Task: estimate the r2SCAN+U shifted to the HSE06 gap result for ScVO3 in R-3.
Answer: threshold energy for direct absorption of 1 per micrometer 2.81 eV, calculated absorption threshold measured from the band-gap energy 0.11 eV, threshold energy for direct absorption of 10 per micrometer 3.05 eV, direct optical absorption coefficient α at λ = 589 nm 0.00 per μm and maximum theoretical PV efficiency for a 0.5-micrometer-thick absorber (direct absorption only) 6.2 %

Task: estimate the r2SCAN+U shifted to the HSE06 gap result for MnGeTeO6 in P312.
Answer: threshold energy for direct absorption of 1 per micrometer 3.96 eV, calculated absorption threshold measured from the band-gap energy 0.74 eV, threshold energy for direct absorption of 10 per micrometer 4.75 eV, direct optical absorption coefficient α at λ = 589 nm 0.00 per μm and maximum theoretical PV efficiency for a 0.5-micrometer-thick absorber (direct absorption only) 0.4 %

Q: What does r2SCAN shifted to the HSE06 gap give for Mg2VSbO6 in R3?
A: The threshold energy for direct absorption of 1 per micrometer is 3.28 eV, the calculated absorption threshold measured from the band-gap energy is 0.07 eV, the threshold energy for direct absorption of 10 per micrometer is 4.78 eV, the direct optical absorption coefficient α at λ = 589 nm is 0.00 per μm and the maximum theoretical PV efficiency for a 0.5-micrometer-thick absorber (direct absorption only) is 1.6 %.

Task: estimate the r2SCAN+U shifted to the HSE06 gap result for Be2MnF6 in C2/c.
Answer: threshold energy for direct absorption of 1 per micrometer 8.20 eV, calculated absorption threshold measured from the band-gap energy 2.04 eV, threshold energy for direct absorption of 10 per micrometer 9.84 eV, direct optical absorption coefficient α at λ = 589 nm 0.00 per μm and maximum theoretical PV efficiency for a 0.5-micrometer-thick absorber (direct absorption only) 0.0 %